Calculated properties

At the r²SCAN+rVV10 level, the (11-20) surface of KHBr2 (P63/mmc) (7.7 Å film) shows a surface energy of 0.16 J/m^2.

According to r²SCAN, a (100) slab of Hf3Al2 (thickness t ≈ 11 Å) has an electronic density of states near the Fermi level (within about 0.2 eV) of 0.984 states/eV per atom.